Calculations on TlNi2GeO3(AsO4) (R-3, #148) with r2SCAN+U yield a rigidity modulus of 24 GPa and a Young's modulus (Y) of 65 GPa.
With r2SCAN+rVV10, we obtain for Tl3ScIn2Se6 (C2/m, #12) a rigidity modulus of 24 GPa and a Young's modulus (Y) of 62 GPa.
With r2SCAN+rVV10, we obtain for BiAlTe3 (P2_1/m, #11) a rigidity modulus of 11 GPa and a Young's modulus (Y) of 28 GPa.
Calculations on Cs3Ca2Cl7 (I4/mmm, #139) with r2SCAN+rVV10 yield a rigidity modulus of 11 GPa and a Young's modulus (Y) of 28 GPa.
With DFT (PBEsol), we obtain for Ta4W18AsP (P4mm, #99) a rigidity modulus of 144 GPa and a Young's modulus (Y) of 370 GPa.
With r2SCAN meta-GGA, we obtain for LiCdInI4 (Pnma) a rigidity modulus of 8 GPa and a Young's modulus (Y) of 19 GPa.
Calculations on aluminum orthoarsenate (AlAsO4) (Cmmm, #65) with r2SCAN meta-GGA yield a rigidity modulus of 160 GPa and a Young's modulus (Y) of 391 GPa.
With r2SCAN meta-GGA, we obtain for HfPt4 (P4/m, #83) a rigidity modulus of 97 GPa and a Young's modulus (Y) of 258 GPa.